Computed values

[HSE06 hybrid DFT] TaPd6Cu5, (010) film, about 12 Å thick ({110} on the underlying tetragonal axes), with Au for the outermost Cu: work function Φ = 4.85 eV
[r2SCAN meta-GGA] BaZn3Al4 (space group P4/mmm, no. 123), Ge_Al center, 1 of 16 replaced: mean density of states in a window of roughly ±0.4 eV centred on E_F = 0.312 states/eV per atom
[DFT (PBEsol)] Ti2VSi2 (space group P4/mbm, no. 127) (remark: doubtful: two programs disagree under PBEsol): extinction coefficient at 589 nm = 3.015
[r2SCAN+SOC] Sc4Rh8Zn2InGe (space group C2/m) (remark: doubtful: it includes the strain energy of another functional's geometry): alloy formation enthalpy from the R-3m parent compounds Sc2Rh4ZnIn and Sc2Rh4ZnGe = -2.888 meV per atom
[EV93] Sc3As2S, film, in (10-10) orientation,, ~10 Å thick ({211} of the parent cubic lattice), outermost Sc replaced by Bi: mean density of states in a window of roughly ±0.2 eV centred on E_F = 0.270 states/eV per atom
[HISS] Zr2ZnAl (space group I4/mmm, no. 139): mean density of states in a window of roughly ±0.4 eV centred on E_F = 0.571 states/eV per atom
[optB88-vdW] CaLaPt4 (space group F-43m, no. 216): mean density of states in a window of roughly ±0.4 eV centred on E_F = 0.592 states/eV per atom
[r2SCAN+rVV10] Sn4Ge4Se7S5 (space group P1): formation energy = -0.42 eV atom⁻¹
[PBEsol+DMFT] Fe2Rh6B (space group Fm-3m), C substituting for B, 1 in 4: max. long-lived d moment (PM state) = 2.903 μB, largest instantaneous d-electron local moment = 3.061 μB
[DFT (PBEsol)] Cs2GeBr6(111) (space group Fm-3m, no. 225), 12.3 Å thick film: calculated smallest direct gap = 1.033 eV
[HSE06 hybrid DFT] PtCu8(001) (space group I4/mmm, no. 139), 3.6 Å thick film (remark: doubtful): mean density of states in a window of roughly ±0.2 eV centred on E_F = 0.218 states/eV per atom
[WC] V2Pt9Ga (space group P4/mmm, no. 123), Ni_Pt center (site 1 of 4), x_Ni = 11.1%: mean density of states in a window of roughly ±0.4 eV centred on E_F = 0.893 states/eV per atom, near-E_F spin polarization = 50.48 %, total magnetization of the cell = 2.03 μB, largest on-site spin moment = 1.282 μB
[DFT-LDA] VGeSb(100) (space group P4/nmm, no. 129), 9.0 Å thick film (remark: doubtful: it includes the strain energy of another functional's geometry): surface energy γ = 1.60 J m⁻²
[r2SCAN+D3(BJ)] ordered Mo0.5W0.5Te2 (space group Pmn21, no. 31): formation energy = -0.20 eV atom⁻¹
[HISS] Cs2CuMnCl6(100) (space group I4/mmm, no. 139), 3.6 Å thick film: ionization potential (IP) = 7.70 eV
[MACE-MPA-0 (machine-learned potential)] Mg3Y3Au2Ga (space group P-62m, no. 189): formation energy = -0.61 eV atom⁻¹